| crystal | system | theory | remark | ΔEB(F 1s) + Φ(adsorbate-free surface), relative to the average over 3 F bonded to Cl in gaseous ClF3 [eV] |
|---|---|---|---|---|
| TiN(111), with a full layer of O in the places of the next N, and H on one O in three | F atom (bonded to Ti of the surface) of reacted ClF3 (split into Cl (on Ti), 2 × F (on Ti) and HF (with H from the slab, with no bond to the surface)), coverage 1.08 per nm² | RPBE ΔSCF on r2SCAN+rVV10 geometries | not checked against measurements; an idealized termination; other products may be lower | -5.88 |